First-principles data

In-Ga-Zn oxide (amorphous, 2:1:3 metal atomic ratio), Zn atom (bonded to 4 O; to 5 O without the defect; 2.16 Å from the defect) at an O vacancy (charge 0; the missing O was bonded to 1 In and 3 Zn; nearest metals In at 1.4 Å, Zn at 1.9 Å, Zn at 2.0 Å, Zn at 2.2 Å and Zn at 3.2 Å) | r2SCAN (remark: such values missed their lab check; a learned potential made the glass) | quadrupole coupling C_Q of ⁶⁷Zn: -23.9 MHz | field-gradient asymmetry η: 0.77
amorphous In-Zn oxide (In:Zn = 1:2), Zn atom (bonded to 5 O at 1.94 to 2.15 Å), defect-free, quenched sample 7 | HSE06 on r2SCAN geometries (remark: such values missed their lab check; a learned potential made the glass) | quadrupole coupling C_Q of ⁶⁷Zn: -9.0 MHz
non-crystalline Ga-Zn oxide of metal composition Ga:Zn = 1:5, Zn atom (bonded to 4 O; to 5 O without the defect; 1.86 Å from the defect) at an O vacancy (charge 0; the missing O was bonded to 4 Zn; nearest metals Zn at 1.6 Å, Zn at 1.7 Å, Zn at 1.9 Å, Zn at 2.4 Å and Zn at 3.1 Å) | LAK on r2SCAN geometries (remark: such values missed their lab check; a learned potential made the glass) | quadrupole coupling C_Q of ⁶⁷Zn: -19.1 MHz
non-crystalline In-Zn oxide of metal composition In:Zn = 1:3, Zn atom (with a share of the trapped electrons; neighbours O at 1.88, 1.97 and 2.13 Å; nearest metal In at 2.50 Å; 1.91 Å from the defect) at an O vacancy with one H 3.4 Å away (charge -1; as H on metal; the missing O was bonded to 4 Zn; the metals nearest to the vacant site are In at 1.8 Å, Zn at 1.9 Å, Zn at 1.9 Å, Zn at 2.7 Å and Zn at 3.1 Å) | r2SCAN (remark: such values missed their lab check; a learned potential made the glass; it may ionize in a larger cell; metals trap two of the electrons, and in HSE06 such forms are almost never as stable as charge +1) | quadrupole coupling C_Q of ⁶⁷Zn: 25.6 MHz | field-gradient asymmetry η: 0.81